compound  space group  method  volume [Å³/atom]
LiBi3Si2O9  P21/c  r²SCAN  14.7
hexagonal OsScP  P-62m  r²SCAN  14.9
Ni5Ir4  I4/mmm  r²SCAN  12.3
orthorhombic Mo8Sc15BiO48  Fmm2  r2SCANh  11.8
monoclinic Nb5Te8  C2/m  r2SCAN+rVV10  25.6
triclinic MoGa15Se40  P1  r2SCAN+rVV10  25.6
hexagonal MgLiBO3  P-6  r2SCAN+U  9.4
tetragonal ZnGeTeO6  P4_2nm  HSE  10.4
orthorhombic SnAgK  Pnma  r2SCAN+rVV10  26.9
orthorhombic GeO  P2_12_12_1  r2SCAN+rVV10  14.8
orthorhombic ordered As2Te1.5S1.5  Pmc2_1  r2SCAN+rVV10  25.4
ScNbN2  P63/mmc  HSE  10.6